{"formula": "defect complex of an O vacancy and 2 N substituted for 2 adjoining O in the vicinity of the a-SiO2–a-InGaZnO4 interface (structural model 2)", "case": "0.4 Å from interface 1 on the amorphous SiO2 side", "xc": "HISS", "remark": "one site in one model; one charge is only metastable; includes a wider rearrangement of the stack; its depth differs with its charge; the same calculation in HSE06 missed its lab check", "transition level above valence band of amorphous InGaZnO4 (0/-2) [eV]": 4.45}